With DFT (r2SCAN), we obtain for an O atom (bonded to 2 In and 2 Zn; 2.89 Å from the defect) at interstitial H (charge -1; as H on metal; nearest metals Zn at 1.6 Å, In at 2.1 Å, Zn at 2.6 Å, Zn at 2.7 Å and Zn at 3.1 Å) in amorphous phase of In-Ga-Zn-O with 3:1:2 cation stoichiometry (remark: such values missed their lab check; a learned potential made the glass; usually not the lowest form at this charge; the sign means little, as η is near 1) a nuclear quadrupole coupling constant C_Q of ¹⁷O of 3.84 MHz and an EFG tensor asymmetry of 0.90.